r2SCAN+rVV10 shifted to the HSE06 gap run on CsKTiS3 (space group C2/c) finished: refractive index at long wavelengths = 2.22, electronic permittivity = 4.92, refractive index at 589 nm = 2.46, birefringence at long wavelengths = 0.255, birefringence at 589 nm = 0.467, onset of direct absorption at 1 per μm = 2.37 eV
r2SCAN shifted to the HSE06 gap run on rhombohedral Br3 Cl3 Li8 O1 (space group No. 166) finished: refractive index at long wavelengths = 1.69, electronic permittivity = 2.84, refractive index at 589 nm = 1.71, birefringence at long wavelengths = 0.008, birefringence at 589 nm = 0.008, Abbe number = 44
r2SCAN+U shifted to the HSE06 gap run on monoclinic Cr1 O12 Sb1 Se4 (space group No. 14) finished: refractive index at long wavelengths = 1.87, electronic permittivity = 3.52, refractive index at 589 nm = 1.91, birefringence at long wavelengths = 0.008, birefringence at 589 nm = 0.009, Abbe number = 34
r2SCAN+rVV10 shifted to the HSE06 gap run on Zn4TeSe3 (space group P-43m) finished: refractive index at long wavelengths = 2.55, electronic permittivity = 6.48, refractive index at 589 nm = 2.80, onset of direct absorption at 1 per μm = 2.16 eV, computed onset above band gap = 0.03 eV, onset of direct absorption at 10 per μm = 3.67 eV
r2SCAN+rVV10 shifted to the HSE06 gap run on orthorhombic Co1 Cs1 Se3 Y1 (space group No. 63) finished: refractive index at long wavelengths = 2.30, electronic permittivity = 5.27, refractive index at 589 nm = 2.51, birefringence at long wavelengths = 0.243, birefringence at 589 nm = 0.436, onset of direct absorption at 1 per μm = 2.35 eV
r2SCAN shifted to the HSE06 gap run on orthorhombic Ag2 F5 In1 (space group No. 63) finished: refractive index at long wavelengths = 1.56, electronic permittivity = 2.43, refractive index at 589 nm = 1.58, birefringence at long wavelengths = 0.055, birefringence at 589 nm = 0.060, Abbe number = 32
r2SCAN+rVV10 shifted to the HSE06 gap run on KHgPuS3 (space group Cmcm) finished: refractive index at long wavelengths = 2.34, electronic permittivity = 5.50, refractive index at 589 nm = 2.62, birefringence at long wavelengths = 0.228, birefringence at 589 nm = 0.418, onset of direct absorption at 1 per μm = 2.07 eV
r2SCAN shifted to the HSE06 gap run on monoclinic As1 Cs2 F8 (space group No. 12) finished: refractive index at long wavelengths = 1.40, electronic permittivity = 1.95, refractive index at 589 nm = 1.41, birefringence at long wavelengths = 0.115, birefringence at 589 nm = 0.136, Abbe number = 43
r2SCAN shifted to the HSE06 gap run on Tl2UTe2O8 (space group P-1) finished: refractive index at long wavelengths = 2.04, electronic permittivity = 4.17, refractive index at 589 nm = 2.11, birefringence at long wavelengths = 0.107, birefringence at 589 nm = 0.141, Abbe number = 21
r2SCAN+U shifted to the HSE06 gap run on orthorhombic Cs1 F6 Mo1 Zn1 (space group No. 74) finished: refractive index at long wavelengths = 1.55, electronic permittivity = 2.40, refractive index at 589 nm = 1.56, birefringence at long wavelengths = 0.018, birefringence at 589 nm = 0.018, Abbe number = 58
r2SCAN shifted to the HSE06 gap with spin–orbit coupling run on CsRb2Bi (space group Fm-3m) finished: refractive index at long wavelengths = 2.89, electronic permittivity = 8.36, refractive index at 589 nm = 3.28, onset of direct absorption at 1 per μm = 0.72 eV, computed onset above band gap = 0.18 eV, onset of direct absorption at 10 per μm = 1.55 eV
r2SCAN+rVV10 shifted to the HSE06 gap run on orthorhombic C3H10ClNO3 (space group No. 19) finished: refractive index at long wavelengths = 1.53, electronic permittivity = 2.33, refractive index at 589 nm = 1.54, birefringence at long wavelengths = 0.056, birefringence at 589 nm = 0.059, Abbe number = 63
r2SCAN shifted to the HSE06 gap run on rhombohedral Am1 B2 O6 Sc1 (space group No. 148) finished: refractive index at long wavelengths = 1.80, electronic permittivity = 3.24, refractive index at 589 nm = 1.82, birefringence at long wavelengths = 0.063, birefringence at 589 nm = 0.070, Abbe number = 44
r2SCAN shifted to the HSE06 gap run on monoclinic Cu2 H2 Na1 O10 Se2 (space group No. 12) finished: refractive index at long wavelengths = 2.00, electronic permittivity = 4.01, refractive index at 589 nm = 2.35, birefringence at long wavelengths = 0.348, birefringence at 589 nm = 0.882, onset of direct absorption at 1 per μm = 2.17 eV
r2SCAN+rVV10 shifted to the HSE06 gap run on triclinic C16H12N2S4 (space group No. 2) finished: refractive index at long wavelengths = 1.96, electronic permittivity = 3.83, refractive index at 589 nm = 2.05, birefringence at long wavelengths = 0.642, birefringence at 589 nm = 0.776, Abbe number = 13
r2SCAN shifted to the HSE06 gap run on rhombohedral magnesium hexafluorostannate (space group No. 148) finished: refractive index at long wavelengths = 1.41, electronic permittivity = 1.98, refractive index at 589 nm = 1.42, birefringence at long wavelengths = 0.001, birefringence at 589 nm = 0.001, Abbe number = 95